* WSi (P4/mmm, tetragonal), (001) surface plane, slab: large: RPBE C adsorption energy (RPBE) 1.65 eV, O adsorption energy (RPBE) -0.27 eV, RPBE adsorption energy difference E_ads(C) − E_ads(O) 1.92 eV
* SrY15In15SiO48 (P1, triclinic): HSE06 total magnetic moment per atom 0.00 μB/atom
* Hg2Cd3O4(OH)Cl (C2/m, monoclinic): r2SCAN+rVV10 ΔHf -1.01 eV atom⁻¹
* AuGe7V16O48 (P1, triclinic): r2SCAN+U (remark: the magnetic order is undecided) maximum local magnetic moment 0.81 μB, μ0M 0.02 T, energy advantage of parallel spin alignment over the best alternative arrangement -1 meV per magnetic atom
* Li19Ga8C48 (P-3m1, trigonal): r2SCAN+rVV10 density 2.79 g/cc, energy above the lowest-energy combination of other phases 16 meV per atom, E_coh 5.76 eV atom⁻¹, density of states at the Fermi level 0.15 per eV per atom
* Hf3C2P2 (P-3m1, trigonal): r2SCAN atomic volume 15.0 Å³/atom
* ScNbC2 (I41/amd, tetragonal): r2SCAN density 5.74 g/cc, energy above the lowest-energy combination of other phases 15 meV per atom, E_coh 7.14 eV atom⁻¹, density of states at the Fermi level 0.14 per eV per atom
* ruthenium carbide (RuC) (F-43m, cubic): HSE06 calculated band gap 1.30 eV
* CdZnSeS (Pca21): the study of doping limits (r2SCAN+rVV10, against HSE06's band edges) p-type dopability limit above the valence band edge -0.35 eV, n-type pinning energy below the CBM -0.37 eV, larger of the n-type and p-type doping limits -0.35 eV
* tribarium tungstate (Ba3WO6) (P21/c, monoclinic): r2SCANh calculated smallest valence-to-conduction band separation at the same k-point 4.21 eV, density 6.81 g/cc
* lanthanum vanadite (LaVO3) (Pnma, orthorhombic): r2SCAN density 6.56 g/cc, E_coh 6.71 eV atom⁻¹
* Ca2La2NiO7 (Pc, monoclinic): HSEsol calculated smallest valence-to-conduction band separation at the same k-point 3.15 eV, calculated fundamental gap including spin–orbit effects 3.12 eV, density 5.87 g/cc, energy above the lowest-energy combination of other phases 36 meV per atom
* TaAsS2 (P-3m1, trigonal): r2SCAN (remark: the magnetic order is undecided) total magnetic moment per atom 0.16 μB/atom
* CmN (Fm-3m, cubic): r2SCAN incompressibility 146 GPa
* In4GeS3 (I4/mmm, tetragonal), (105) surface plane: r2SCAN γ_surf 0.41 J/m2
* Mo5OsSi12 (C2/m, monoclinic): r2SCAN modulus of rigidity (G) 171 GPa, E-modulus 408 GPa